When Mo2NiRh [Cmmm] is calculated with r2SCAN, the λep is 0.541 and the conduction-electron mean free path at 300 K is 5.732 nm.
We ran PBEsol on Ga2TeSe [R-3m] (+1.5% shear strain between [11-20] and [1-100]) and found that its λep is 0.806 and its conduction-electron mean free path at 300 K is 5.395 nm.
When Zr6ZnSn [Pm-3] is calculated with r2SCAN, the λep is 0.687 and the conduction-electron mean free path at 300 K is 2.422 nm.
When TiP4 [C2/m] (on the lattice of VP4) is calculated with r2SCAN, the λep is 0.379 and the conduction-electron mean free path at 300 K is 8.950 nm.
We ran r2SCAN on CdZr3N [Pmmm] (on the lattice of MgZr3N) and found that its λep is 0.373 and its conduction-electron mean free path at 300 K is 4.676 nm.
When AgAl3 [Cmcm] is calculated with r2SCAN, the λep is 0.510 and the conduction-electron mean free path at 300 K is 11.95 nm.
When NbTa2VC2 [Pm] is calculated with r2SCAN, the λep is 0.213 and the conduction-electron mean free path at 300 K is 11.92 nm.
When orthorhombic tungsten diphosphide (+4.5% shear deformation between [010] and [100]) is calculated with r2SCAN, the λep is 0.195 and the conduction-electron mean free path at 300 K is 15.93 nm.
We ran PBEsol on TaGeSi [C2/m] and found that its λep is 0.271 and its conduction-electron mean free path at 300 K is 13.66 nm.
When Sr2CuSn3 [Cm] is calculated with r2SCAN, the λep is 0.814 and the conduction-electron mean free path at 300 K is 2.673 nm.
We ran r2SCAN on ordered Hf0.75Ti0.25N [Cmmm] and found that its λep is 0.904 and its conduction-electron mean free path at 300 K is 3.471 nm.
We ran PBEsol on TaNb2C2 [Immm] (lattice parameters set to ZrNb2C2 values) and found that its λep is 0.477 and its conduction-electron mean free path at 300 K is 5.363 nm.